Relaxed structures from a DFT study of interstitial N at the Si core of the 90° Shockley partial in SiC (F-43m)

They can include metastable forms and reference structures, such as a clean host or a free molecule. Learned potentials proposed many of the starting structures, and made any amorphous part.

The defect in the dipole's cell (C288NSi288, charge +1), relaxed in r2SCAN:
577
Lattice="15.0888 -15.1411 0.0158 16.9147 15.1411 -0.0209 0 0 12.3218" pbc="T T T"
C 12.054 -10.421 0.012
Si 13.834 -9.782 0.009
Si 19.136 -9.723 0.01
C 8.446 -7.886 0.023
C 13.825 -7.887 0.011
C 19.133 -7.856 0.012
Si 10.248 -7.256 0.021
Si 15.608 -7.253 0.009
Si 20.904 -7.244 0.019
C 15.648 -5.364 0.008
C 20.929 -5.374 0.016
C 10.284 -5.347 0.029
Si 22.702 -4.782 0.027
Si 6.649 -4.655 0.022
Si 12.1 -4.731 0.017
Si 17.434 -4.729 0.006
C 22.756 -2.898 0.025
C 27.85 -2.92 0.004
C 12.202 -2.837 0.017
C 6.644 -2.715 0.021
Si 14.035 -2.209 0.007
C 14.262 -0.322 0.001
Si 10.688 0.365 0.037
C 10.948 2.237 0.004
C 16.257 2.208 -0.001
C 27.266 2.154 0.002
Si 12.748 2.843 0.005
Si 18.067 2.845 -0.006
Si 7.563 2.917 0.006
C 12.827 4.723 0.009
C 18.147 4.737 0
C 23.546 4.683 0.029
C 7.572 4.779 0.004
Si 25.351 5.326 0.006
Si 9.337 5.379 0.007
Si 14.605 5.356 0.004
Si 19.948 5.361 0.004
C 9.338 7.234 0.008
C 14.626 7.239 0.007
C 19.975 7.265 0.001
Si 11.103 7.847 0.025
Si 16.396 7.881 -0.001
Si 21.77 7.904 0.008
C 11.084 9.71 0.049
C 16.368 9.771 -0.007
C 21.766 9.822 -0.003
Si 12.831 10.351 0.005
Si 18.135 10.41 -0.012
Si 8.563 -2.187 0.116
Si 23.54 2.756 0.063
Si 24.526 -2.323 0.17
C 8.776 -0.33 0.349
C 25.058 -0.5 0.604
C 26.592 -0.496 1.311
C 5.221 -0.259 1.432
C 13.051 -12.939 1.54
Si 14.809 -12.296 1.539
C 14.736 -10.407 1.547
C 20.019 -10.347 1.543
Si 16.499 -9.765 1.546
C 16.49 -7.88 1.549
C 18.292 -5.361 1.549
C 20.15 -2.862 1.541
C 3.845 -2.81 1.539
C 14.89 -2.845 1.546
Si 16.702 -2.204 1.537
Si 5.632 -2.127 1.53
C 22.169 -0.379 1.487
C 11.589 -0.312 1.532
C 16.941 -0.318 1.512
Si 3.43 0.348 1.484
Si 13.424 0.321 1.531
Si 18.76 0.314 1.492
Si 30.177 0.309 1.498
C 3.246 2.238 1.513
C 13.601 2.206 1.54
C 18.953 2.203 1.525
Si 26.266 2.723 1.549
Si 15.398 2.842 1.537
Si 20.789 2.808 1.531
Si 4.959 2.936 1.516
C 15.479 4.729 1.542
C 20.843 4.713 1.542
C 26.242 4.662 1.54
Si 6.692 5.402 1.543
Si 17.266 5.367 1.539
C 17.29 7.258 1.54
Si 13.744 7.865 1.548
Si 19.074 7.894 1.538
C 13.717 9.744 1.548
C 19.052 9.79 1.531
Si 15.467 10.392 1.533
Si 20.835 10.437 1.532
C 15.38 12.279 1.517
Si 17.119 12.93 1.51
C 16.899 14.822 1.494
Si 11.131 -9.814 1.556
C 11.135 -7.9 1.563
C 21.775 -7.882 1.556
Si 12.933 -7.265 1.555
Si 23.545 -7.29 1.559
Si 7.55 -7.238 1.565
Si 18.257 -7.24 1.551
C 12.976 -5.366 1.559
C 23.544 -5.444 1.563
C 7.571 -5.305 1.561
Si 25.294 -4.838 1.627
Si 9.401 -4.72 1.587
Si 14.779 -4.735 1.551
Si 20.067 -4.745 1.552
C 9.489 -2.837 1.619
Si 21.926 -2.268 1.554
Si 26.969 -2.331 1.552
Si 11.34 -2.202 1.564
C 8.406 2.314 1.583
Si 10.16 2.895 1.564
C 10.203 4.759 1.554
Si 22.652 5.33 1.567
Si 11.972 5.362 1.553
C 11.983 7.229 1.56
C 22.671 7.256 1.551
C 25.266 -2.995 1.714
C 24.38 2.107 1.654
Si 23.919 0.232 1.866
Si 8.241 0.493 1.981
Si 6.06 0.498 2.907
C 2.644 -0.302 3.043
C 29.282 -0.339 2.998
Si 0.829 0.325 3.049
Si 21.338 0.272 3.017
Si 27.402 0.261 2.956
Si 14.471 12.914 3.048
C 15.713 -12.926 3.076
Si 17.455 -12.279 3.074
C 12.05 -10.43 3.091
C 17.39 -10.396 3.084
Si 13.831 -9.787 3.087
Si 19.139 -9.744 3.088
C 8.446 -7.892 3.104
C 13.825 -7.892 3.093
C 19.128 -7.876 3.091
Si 10.248 -7.259 3.112
Si 15.607 -7.255 3.089
Si 20.892 -7.265 3.093
C 15.649 -5.365 3.09
C 20.904 -5.409 3.091
C 10.282 -5.347 3.13
Si 22.671 -4.842 3.096
Si 12.099 -4.729 3.105
Si 17.433 -4.728 3.087
Si 6.668 -4.642 3.094
C 22.678 -3.017 3.09
C 27.854 -2.905 3.098
C 12.2 -2.831 3.107
C 17.537 -2.842 3.081
C 6.674 -2.666 3.085
Si 2.887 -2.194 3.068
Si 14.043 -2.201 3.089
Si 19.327 -2.216 3.078
C 14.298 -0.315 3.057
C 19.542 -0.329 3.054
Si 10.9 0.331 3.121
Si 16.103 0.323 3.056
C 11.005 2.229 3.102
C 16.272 2.211 3.07
C 21.652 2.159 3.094
C 27.241 2.159 3.061
C 5.824 2.344 3.054
Si 18.078 2.843 3.068
Si 29.03 2.813 3.055
Si 12.781 2.851 3.091
Si 7.566 2.959 3.111
C 12.84 4.731 3.091
C 18.153 4.737 3.076
C 23.543 4.681 3.128
C 7.573 4.808 3.099
Si 25.351 5.321 3.089
Si 9.338 5.403 3.086
Si 14.614 5.362 3.085
Si 19.953 5.361 3.081
C 14.629 7.243 3.086
C 9.337 7.253 3.088
C 19.979 7.268 3.079
Si 11.108 7.847 3.105
Si 16.399 7.884 3.08
Si 21.775 7.907 3.085
C 11.094 9.698 3.13
C 16.368 9.772 3.073
C 21.775 9.834 3.075
Si 12.831 10.357 3.093
Si 18.134 10.409 3.068
C 18.043 12.3 3.052
Si 8.637 -2.134 3.162
Si 23.528 2.757 3.184
Si 24.359 -2.347 3.267
C 9.147 -0.299 3.351
C 23.844 -0.513 3.729
C 22.303 -0.498 4.402
C 26.734 -0.383 4.541
C 5.347 -0.254 4.514
C 13.036 -12.943 4.614
Si 14.802 -12.301 4.614
C 14.731 -10.411 4.625
C 20.026 -10.358 4.631
Si 11.151 -9.795 4.637
Si 16.496 -9.769 4.623
C 11.148 -7.893 4.645
C 16.487 -7.884 4.628
C 21.774 -7.866 4.639
Si 12.94 -7.26 4.636
Si 23.546 -7.278 4.646
Si 7.548 -7.239 4.643
Si 18.254 -7.242 4.627
C 12.983 -5.363 4.64
C 18.288 -5.366 4.628
C 23.547 -5.425 4.649
C 7.561 -5.303 4.643
Si 20.061 -4.756 4.627
Si 14.782 -4.732 4.632
C 20.137 -2.885 4.622
C 3.84 -2.811 4.61
C 14.893 -2.84 4.629
Si 21.909 -2.324 4.611
Si 26.964 -2.273 4.628
Si 16.702 -2.2 4.622
Si 5.624 -2.146 4.595
C 11.774 -0.306 4.618
C 16.923 -0.313 4.612
Si 13.518 0.326 4.619
Si 18.734 0.32 4.599
Si 30.153 0.307 4.555
Si 3.492 0.352 4.564
C 3.258 2.235 4.597
C 13.645 2.218 4.624
C 18.939 2.209 4.614
Si 20.769 2.822 4.619
Si 26.336 2.802 4.635
Si 4.974 2.913 4.602
Si 15.425 2.851 4.617
Si 10.201 2.953 4.629
C 15.493 4.738 4.622
C 20.835 4.723 4.626
C 26.278 4.706 4.624
C 10.216 4.797 4.622
Si 22.645 5.34 4.649
Si 6.688 5.421 4.624
Si 11.989 5.383 4.632
Si 17.274 5.369 4.619
C 11.99 7.243 4.642
C 17.293 7.26 4.619
C 22.666 7.26 4.632
Si 13.752 7.871 4.628
Si 19.075 7.892 4.618
C 13.723 9.744 4.627
C 19.05 9.79 4.609
Si 15.47 10.397 4.612
Si 20.831 10.431 4.61
C 15.379 12.286 4.594
Si 17.12 12.932 4.587
C 16.892 14.823 4.555
Si 25.305 -4.825 4.685
Si 9.385 -4.69 4.677
C 25.282 -2.974 4.739
C 9.434 -2.759 4.733
Si 11.36 -2.168 4.663
C 24.553 2.141 4.74
C 8.446 2.319 4.663
Si 24.988 0.258 4.951
Si 8.834 0.516 4.999
Si 21.509 0.263 6.047
Si 17.448 -12.277 6.147
Si 2.892 -2.192 6.149
C 2.654 -0.301 6.109
C 19.626 -0.332 6.101
C 29.364 -0.342 6.111
Si 0.823 0.325 6.118
Si 27.568 0.261 6.074
Si 6.038 0.386 6.102
Si 10.939 0.505 6.061
C 21.683 2.161 6.137
C 5.861 2.275 6.14
Si 29.041 2.823 6.149
Si 18.137 10.413 6.149
C 18.047 12.305 6.133
Si 14.478 12.906 6.135
C 15.707 -12.926 6.151
C 12.055 -10.425 6.175
C 17.389 -10.391 6.159
Si 13.834 -9.783 6.17
Si 19.135 -9.725 6.156
C 8.446 -7.886 6.185
C 13.827 -7.89 6.175
C 19.133 -7.856 6.165
Si 10.248 -7.258 6.185
Si 15.609 -7.253 6.17
Si 20.9 -7.234 6.171
C 15.651 -5.363 6.172
C 20.927 -5.367 6.172
C 10.286 -5.348 6.194
Si 22.702 -4.779 6.187
Si 6.607 -4.702 6.176
Si 12.103 -4.73 6.181
Si 17.435 -4.726 6.168
C 22.756 -2.895 6.185
C 27.852 -2.917 6.165
C 6.535 -2.805 6.167
C 12.212 -2.836 6.183
C 17.542 -2.838 6.163
Si 8.335 -2.176 6.219
Si 14.048 -2.201 6.172
Si 19.339 -2.214 6.155
C 14.307 -0.317 6.17
Si 16.098 0.325 6.159
C 16.274 2.213 6.161
C 27.266 2.154 6.162
C 11.072 2.354 6.165
Si 18.075 2.846 6.156
Si 23.539 2.756 6.225
Si 12.829 2.903 6.165
Si 7.567 2.965 6.156
C 18.15 4.737 6.162
C 23.546 4.682 6.19
C 7.568 4.81 6.165
C 12.866 4.767 6.169
Si 25.35 5.325 6.168
Si 9.339 5.4 6.165
Si 14.63 5.381 6.164
Si 19.948 5.357 6.165
C 9.339 7.249 6.169
C 14.639 7.257 6.167
C 19.968 7.257 6.162
Si 11.106 7.856 6.185
Si 16.405 7.891 6.16
Si 21.758 7.888 6.168
C 11.086 9.717 6.21
C 16.372 9.778 6.154
C 21.738 9.792 6.157
Si 12.833 10.356 6.166
Si 24.527 -2.322 6.33
C 7.79 -0.304 6.284
C 25.058 -0.499 6.765
C 26.592 -0.495 7.471
C 22.169 -0.378 7.649
C 16.903 14.823 7.642
C 13.052 -12.94 7.698
Si 14.809 -12.296 7.696
C 14.737 -10.408 7.706
C 20.015 -10.337 7.688
Si 11.132 -9.815 7.717
Si 16.5 -9.765 7.702
C 11.136 -7.9 7.723
C 16.491 -7.88 7.708
C 21.769 -7.855 7.71
Si 12.935 -7.264 7.717
Si 23.545 -7.281 7.72
Si 7.547 -7.238 7.727
Si 18.259 -7.239 7.707
C 12.978 -5.364 7.72
C 18.294 -5.36 7.708
C 23.545 -5.437 7.724
C 7.556 -5.301 7.718
Si 9.378 -4.687 7.712
Si 14.781 -4.733 7.713
Si 20.068 -4.743 7.713
C 20.151 -2.861 7.704
C 3.83 -2.811 7.707
C 9.417 -2.758 7.699
C 14.891 -2.842 7.713
Si 21.927 -2.267 7.716
Si 26.97 -2.329 7.712
Si 11.316 -2.165 7.686
Si 16.703 -2.203 7.703
Si 5.603 -2.14 7.71
C 11.608 -0.276 7.654
C 16.935 -0.316 7.691
C 5.244 -0.248 7.659
Si 13.443 0.336 7.682
Si 18.758 0.315 7.662
Si 30.178 0.309 7.653
Si 3.433 0.356 7.666
C 3.241 2.243 7.671
C 13.631 2.219 7.704
C 18.952 2.203 7.691
C 8.412 2.342 7.707
Si 26.266 2.723 7.71
Si 15.417 2.849 7.702
Si 20.789 2.807 7.695
Si 4.948 2.945 7.653
Si 10.2 2.922 7.706
C 15.489 4.736 7.705
C 20.842 4.712 7.704
C 26.242 4.662 7.702
C 10.206 4.777 7.71
Si 22.651 5.328 7.729
Si 6.677 5.442 7.685
Si 11.984 5.376 7.71
Si 17.271 5.369 7.702
C 11.986 7.239 7.721
C 17.291 7.261 7.701
C 22.668 7.253 7.712
Si 13.749 7.872 7.709
Si 19.073 7.893 7.7
C 13.719 9.748 7.709
C 19.047 9.79 7.694
Si 15.47 10.396 7.695
Si 20.827 10.431 7.695
C 15.382 12.282 7.678
Si 17.122 12.932 7.671
Si 25.296 -4.834 7.788
Si 8.27 0.526 7.829
C 24.38 2.107 7.816
C 25.268 -2.993 7.876
Si 23.919 0.233 8.028
Si 27.402 0.262 9.115
C 15.705 -12.924 9.235
Si 17.444 -12.27 9.233
C 17.387 -10.391 9.242
Si 13.832 -9.786 9.247
Si 19.135 -9.734 9.242
C 19.127 -7.87 9.248
Si 15.609 -7.255 9.25
Si 17.435 -4.73 9.249
C 12.174 -2.812 9.246
C 17.538 -2.844 9.245
C 6.664 -2.65 9.249
Si 2.88 -2.189 9.239
Si 14.024 -2.199 9.245
Si 19.328 -2.218 9.242
C 2.607 -0.297 9.199
C 9.131 -0.3 9.207
C 14.24 -0.312 9.244
C 19.542 -0.331 9.22
C 29.281 -0.339 9.155
Si 0.808 0.326 9.205
Si 16.076 0.324 9.233
Si 21.338 0.272 9.181
Si 10.871 0.351 9.238
Si 5.936 0.575 9.188
C 11.002 2.231 9.24
C 16.264 2.211 9.242
C 27.241 2.16 9.221
C 5.786 2.415 9.209
Si 18.074 2.842 9.236
Si 29.03 2.814 9.215
Si 12.78 2.853 9.244
Si 7.53 3.05 9.213
C 12.837 4.731 9.249
C 18.151 4.736 9.241
C 7.559 4.865 9.227
Si 9.339 5.412 9.246
Si 14.613 5.362 9.244
Si 19.952 5.36 9.244
C 14.629 7.243 9.247
C 19.978 7.268 9.241
Si 16.398 7.883 9.241
Si 21.774 7.908 9.247
C 16.368 9.771 9.236
C 21.772 9.837 9.237
Si 18.133 10.409 9.232
C 18.04 12.3 9.219
Si 14.471 12.915 9.209
C 12.051 -10.429 9.252
C 8.445 -7.886 9.264
C 13.827 -7.892 9.253
Si 20.892 -7.258 9.256
Si 10.244 -7.247 9.26
C 15.651 -5.367 9.251
C 20.905 -5.406 9.255
C 10.271 -5.324 9.262
Si 22.672 -4.84 9.258
Si 12.091 -4.716 9.253
Si 6.661 -4.639 9.259
C 22.679 -3.015 9.252
C 27.854 -2.905 9.26
Si 8.608 -2.143 9.282
C 21.652 2.159 9.258
Si 23.529 2.757 9.346
C 23.543 4.682 9.291
Si 25.351 5.324 9.25
C 9.339 7.26 9.25
Si 11.11 7.85 9.267
C 11.095 9.7 9.292
Si 12.832 10.357 9.255
Si 24.361 -2.346 9.428
C 23.845 -0.512 9.89
Si 8.073 0.636 10.336
C 22.305 -0.499 10.564
C 26.736 -0.383 10.702
C 5.196 -0.225 10.705
Si 30.145 0.306 10.716
Si 3.405 0.363 10.736
C 8.395 2.388 10.715
C 16.875 14.823 10.715
C 13.033 -12.942 10.776
Si 14.799 -12.299 10.777
C 14.731 -10.41 10.787
C 20.014 -10.329 10.793
Si 11.15 -9.79 10.794
Si 16.497 -9.767 10.786
C 11.145 -7.884 10.798
C 16.488 -7.883 10.79
C 21.775 -7.865 10.803
Si 12.938 -7.255 10.792
Si 23.548 -7.279 10.81
Si 7.548 -7.233 10.805
Si 18.256 -7.244 10.79
C 12.976 -5.357 10.792
C 18.289 -5.369 10.79
C 23.547 -5.426 10.811
C 7.565 -5.293 10.802
Si 20.062 -4.759 10.792
Si 25.305 -4.826 10.847
Si 9.387 -4.69 10.818
Si 14.779 -4.732 10.789
C 20.139 -2.888 10.785
C 3.854 -2.8 10.781
C 9.452 -2.77 10.846
C 14.883 -2.841 10.784
Si 21.91 -2.325 10.774
Si 26.964 -2.274 10.79
Si 11.328 -2.182 10.81
Si 16.695 -2.204 10.781
Si 5.644 -2.103 10.784
C 11.577 -0.297 10.823
C 16.91 -0.317 10.774
Si 13.41 0.325 10.803
Si 18.727 0.318 10.761
C 3.234 2.25 10.758
C 13.602 2.207 10.79
C 18.935 2.207 10.778
Si 15.399 2.843 10.783
Si 20.768 2.822 10.782
Si 26.337 2.803 10.796
Si 10.166 2.909 10.766
Si 4.939 2.96 10.769
C 15.479 4.729 10.785
C 20.835 4.724 10.788
C 26.279 4.707 10.784
C 10.204 4.767 10.781
Si 22.645 5.342 10.811
Si 6.686 5.424 10.792
Si 11.973 5.365 10.792
Si 17.267 5.365 10.782
C 11.985 7.23 10.803
C 17.291 7.258 10.781
C 22.668 7.264 10.793
Si 13.746 7.863 10.789
Si 19.075 7.893 10.781
C 13.72 9.737 10.788
C 19.054 9.792 10.773
Si 15.466 10.393 10.774
Si 20.838 10.442 10.776
C 15.374 12.283 10.756
Si 17.113 12.931 10.751
C 25.282 -2.975 10.901
C 24.555 2.141 10.901
Si 24.989 0.258 11.112
N 7.589 -0.027 11.807
Si 21.51 0.263 12.206
Si 27.568 0.26 12.237
Si 5.958 0.465 12.226
C 15.7 -12.925 12.315
Si 17.442 -12.272 12.318
C 17.388 -10.388 12.326
C 17.54 -2.842 12.32
Si 2.887 -2.189 12.312
Si 19.338 -2.216 12.314
C 2.598 -0.301 12.276
C 19.628 -0.334 12.258
C 29.363 -0.343 12.276
Si 0.796 0.324 12.285
Si 16.073 0.321 12.313
C 21.684 2.16 12.297
C 5.819 2.319 12.293
Si 29.041 2.825 12.311
C 18.042 12.3 12.294
Si 14.475 12.905 12.298
